orthorhombic ordered ZnTe₀.₈S₀.₂ (space group No. 44), (0 1 0) facet by r²SCAN+rVV10 => surface energy 0.43 J/m²
monoclinic CdGe₂Na₂S₆ (space group No. 9) by r²SCAN+rVV10 => compression modulus 29 GPa
orthorhombic GaO₃Tb (space group No. 62) by r²SCAN+U => E_form -3.10 eV/atom
hexagonal AsCa (space group No. 189) by hybrid DFT (HSE06) => calculated direct band gap 1.60 eV, calculated band-gap energy (incl. SOC) 0.28 eV
kotoite-type trimagnesium diborate by hybrid DFT (HSE06) => calculated direct band gap 7.62 eV
tetragonal CuMg₄O₅ (space group No. 139) by DFT (r2SCAN) => compression modulus 173 GPa
CsCl-type cadmium monoxide by PBE0 => calculated direct band gap 1.46 eV, mass density 8.88 g cm⁻³, energy relative to competing phases 459 meV atom⁻¹ [experimental value: CdO (Fm-3m): smallest direct gap = 2.29 eV (polycrystal, optical, degenerate n-type, annealed at 1000 C, Burstein shifted, photocurrent spectroscopy); CdO (rock-salt, Fm-3m): density = 8.2 g/cm³]
orthorhombic LiNi₂O₄ (space group No. 74) by r²SCAN+U => shear modulus 68 GPa, Young's modulus of elasticity 177 GPa